First-principles data

formula	space group	case	method	remark	calculated band gap [eV]	measured
Sc$_2$Co$_3$Fe	P6$_3$/mmc	-	HSE06	-	0.00	-
LuNi6Se8	Fm-3m	-	HSE06	-	0.00	-
LaCmBr3Cl3	P-6	+3% uniaxial strain along [11-20]	HSE06	-	4.85	-
Mn$_2$RhSe$_4$	C2/m	spins up-up-down	HSE06	-	0.00	-
CuAg	Pmma	on the lattice of AgAu	HISS	-	0.00	-
CuInI$_4$	C2/m	-	r2SCAN+rVV10	-	0.25	-
wurtzite-stannite Cu$_2$ZnSnS$_4$	-	-2.4% biaxial strain in the (010) plane	r²SCAN	-	0.50	-
Mo$_4$GaGeC$_2$	P$\bar{6}$m2	-1.5% uniaxial strain along [0001]	LDA	-	0.00	-
C$_4$H$_{21}$NO$_6$	P2$_1$/m	at 0.5 GPa	LDA	doubtful: the cell isn't fully relaxed	6.85	-
VTi$_3$S$_4$Te$_4$	P3m1	-	r2SCAN+rVV10	-	0.00	-
Pb$_3$Si$_3$N$_8$	P$\bar{6}$	-	GGA-PBEsol	doubtful: the gap is so narrow that the bands may be crossed or inverted	0.05	-
MnFe$_5$CoNi	Immm	-	PBEsol+DMFT	-	0.00	-
antiperovskite Yb$_3$AlC	-	on the lattice of Yb3InC	GGA-PBEsol	4f levels left out	0.00	-
4H-ZnS	-	-3% uniaxial strain along [1-100], other dimensions held	HSE06	-	3.35	unstrained ZnS (4H, P63mc): band gap = 3.85 eV
SrP$_6$	Pm$\bar{3}$m	-	r²SCAN	-	0.00	-
Hf$_3$ZrNi$_4$Ga$_2$Sb$_2$	C2	-1.2% uniaxial strain along [001]	HSE06	-	0.60	-
Sc$_5$In$_2$N$_7$	C2/m	C2/m order with 33% unlike pairs	GGA-PBEsol	-	0.58	-
Ta$_3$V$_3$N$_{10}$	Amm2	-0.5% biaxial strain in the (001) plane	HSE06	-	1.32	-
Cs$_2$MnF$_6$	P$\bar{3}$m1	+1% biaxial strain in the (0001) plane	HSE06	-	5.43	-
Sc$_2$Ni$_6$B	Fm$\bar{3}$m	+0.8% uniaxial strain along [110]	rMS-RPBEl	-	0.00	-
LuNb$_2$Al$_4$	I4/mmm	+3% biaxial strain in the (001) plane	optB88-vdW	-	0.00	-
Al$_2$SSe$_2$	I4$_1$md	-3.6% uniaxial strain along [110], other dimensions held	rSCAN	-	2.98	-
Ni$_3$P$_2$	P$\bar{4}$m2	+3% uniaxial strain along [100], other dimensions held	optB88-vdW	-	0.00	-
V$_6$Cr$_5$In	Immm	on the lattice of V6Cr5Al	HSE06	-	0.00	-